HfO2:Al (tetragonal P42/nmc, 6.25 cat.% Al, compensating V_O at 1.56% of O sites, dopants sequentially filling adjacent cation planes ⊥ polar-phase c axis), no applied stress or strain, modeled with a Hf30Al2O63 cell
functional: r2SCAN+rVV10
remark: this method missed its lab check; the tetragonal cell is distorted, and is tetragonal only on average
energy relative to the polar orthorhombic Pca2_1 phase: 19.3 meV per formula unit

BF3/α-quartz SiO2(0001), geminal silanol density 9.7 nm⁻², undissociated, 0.70 molecules/nm²
functional: RPBE-D3//r2SCAN+rVV10
remark: the same calculation in r2SCAN+rVV10 missed its lab check
Ead (negative values indicate attraction to the surface): -0.24 eV